Computed values

[transition-state theory on HSE06-D3(BJ)//r²SCAN+rVV10] hydroxylated m-ZrO₂(001) with 7.5 bridging OH per nm², reaction O-H* + InMe3 → O-InMe2* + CH4 (first ligand exchange), periodic cell with a 1.07 nm² cross section (remark: r2SCAN+rVV10 missed its lab check on barriers): log10 k for the surface reaction of the adsorbed reactant (k in s⁻¹, 100 °C) = 6.9, log10 k for the surface reaction of the adsorbed reactant (k in s⁻¹, 200 °C) = 8.3, log10 k for the surface reaction of the adsorbed reactant (k in s⁻¹, 300 °C) = 9.2, log10 k for the surface reaction of the adsorbed reactant (k in s⁻¹, 400 °C) = 9.9
[HSE06 hybrid DFT] interstitial Ge atom close to the interface of HfO₂/SiO₂ with Si₀.₇₅Ge₀.₂₅(001) pseudomorphically strained to Si, 2.3 Å into the amorphous SiO2 from interface 4, the lower (001) face of Si0.75Ge0.25 against SiO2, bonded to 3 O at charge +2, bonded to 1 H + 1 O + 1 Si at charge 0, Fermi level at the VBM of Si0.75Ge0.25, against Ge (remark: one site in one model; not checked against measurements): E_form(q = +2) = 2.46 eV, E_form(q = +1) = 2.37 eV
[r²SCAN+rVV10 on r²SCAN geometries] amorphous HfO₂ slab, bare before O was replaced by 2 Cl at 0.8 per nm², recoil ejection of Hf from the surface, outward normal recoil of Hf (5 Hf-O, 1 Hf-Cl surface bonds, depth 1.50 Å below the top atom), cell area 1.19 nm², 0 K (remark: not checked against measurements; a learned potential made the glass): vertical dissociation energy for removing a neutral hafnium atom at fixed geometry = 24.22 eV
[HISS] α-Al₂O₃, point defect C(O), spin state with total moment 0 μB for defect charge +2 and 1 μB for defect charge +1 (remark: it has rearranged away from the named sites; a lower electronic state was found; one charge is never the lowest (negative U); such values missed their lab check): structural relaxation energy of the q = +2 state from the atomic positions of the q = +1 state = 2.43 eV, Huang–Rhys factor in charge state +2, starting from the geometry of charge state +1 = 32, effective phonon energy ħΩ in charge state +2, along the +2/+1 configuration coordinate = 73 meV, structural relaxation energy of the q = +1 state from the atomic positions of the q = +2 state = 4.86 eV, Huang–Rhys factor in charge state +1, starting from the geometry of charge state +2 = 84, effective phonon energy ħΩ in charge state +1, along the +2/+1 configuration coordinate = 55 meV
[r²SCAN with a full core hole] amorphous In-Ga-Zn-O (In:Ga:Zn = 5:1:6), O atom (neighbours Zn at 2.00 Å (which has 4 O), Zn at 2.02 Å (4 O), In at 2.20 Å (6 O), In at 2.50 Å (5 O)), defect-free, melt-quenched sample 6, broadened by 1 eV, energy scale aligned to the experimental peak of ZnO (remark: not checked against measurements; a learned potential made the glass): σ_peak (O K-edge absorption, 1st of 3 peaks) = 1.08 Mb, O K-edge XAS peak cross-section (peak 2 of 3) = 0.64 Mb, peak absorption cross section σ_peak at the oxygen K edge (3rd peak out of 3) = 0.43 Mb
[r2SCAN meta-GGA] TaN in P-62m, Ag on Ta's site, the lowest of the inequivalent sites (remark: not checked against measurements; may not be converged with the cell's size): Ag impurity formation energy, referenced to bulk Ag and bulk Ta = 4.73 eV
[a mean-field microkinetic model on optB88-vdW//rev-vdW-DF2 (worse than guessing on published processes)] AB-type thermal ALD process for Ir on Ir(111) (A = Ir(cod)Cp, B = O₃), doses: 10 Pa for 2 s then 100 Pa for 10 s, with 5 s purges, cod: 1,5-cyclooctadiene (remark: this model missed its lab check; the model has no sink for the precursor's carbon, so any that stays limits growth; saturation is unsure, as dense layers rebuild the surface; no growth of Ir, with solid IrO2 favoured; that may be false, as this functional puts deposition too far uphill): net number of Ir atoms deposited per unit area per cycle at 100 °C = 0.00 atoms/nm², net number of Ir atoms deposited per unit area per cycle at 200 °C = 0.00 atoms/nm²
[ωB97M-V/SMD//B3LYP-D4] the aqueous oxidation of the Si-Sb bond of SiH2(OH)-SbH2 (a cluster model of antimony-doped silicon) by ClO⁻, 3 further explicit waters, etchant at 1 mol/L, one-step oxidation (remark: this method missed its lab check; only the oxidant's O transfer was searched, and its Cl transfer may be much faster): ΔG‡ at 25 °C (maximum rise in G from the reactants or any prior minimum) = 35.6 kJ mol⁻¹, log10 of the per-bond transition state theory rate in s⁻¹ at 25 °C in 1 M etchant = 6.5, dilute-limit log k at 25 °C (k = second-order Eyring rate constant per bond in M⁻¹ s⁻¹) = 6.5
[r²SCAN+rVV10//rev-vdW-DF2] the reaction Mo(NH)(PF3)3* → Mo(NH)(PF3)2* + PF3* on Mo/N-terminated β-Mo2N(001) (remark: this method puts whole depositions too far uphill): reaction energy relative to isolated adsorbed species, without coadsorbate interactions = -0.09 eV
[LAK with a full core hole on r²SCAN geometries] amorphous In-Ga-Zn oxide (In:Ga:Zn = 3:2:1), O atom (of a hydroxyl; neighbours Zn at 2.03 Å (which has 3 O), In at 2.23 Å (6 O); H at 0.985 Å; 0.98 Å from the defect) at interstitial H (charge +1; as a hydroxyl; nearest metals Zn at 2.4 Å, In at 2.6 Å, Zn at 2.8 Å, Ga at 3.2 Å and Ga at 3.4 Å) (remark: such values missed their lab check; a learned potential made the glass): O K-edge NEXAFS onset shift referenced to the same atom without the defect = 1.19 eV, O K-edge XAS centroid shift vs. the same atom in the defect-free structure = 0.50 eV
[RPBE on r²SCAN+rVV10 geometries] orthorhombic (Pca2_1) Hf₀.₅Zr₀.₅O₂(001) ferroelectric capacitor with Ta-terminated TaN(111) electrodes at zero bias, 8 cation planes thick, ordered alloy, rock-salt TaN strained to fit the film, abrupt single-domain model, polarization counted from cubic fluorite, with 1/2 H added for each outermost cation at its top interface (remark: not checked against measurements; an electrode reconstructed): shift in the average of the top and bottom electron barriers on switching the polarization from down to up = -0.33 eV, energy difference between polarization states (up minus down) = -0.32 J/m²
[r2SCAN meta-GGA] OsAl in Pm-3m, interstitial Ar, most stable site, Ar next to 4 Al and 2 Os, host Os displaced off the lattice sites (remark: rough, from a coarse k-mesh): Ω_rel = 28.1 Å³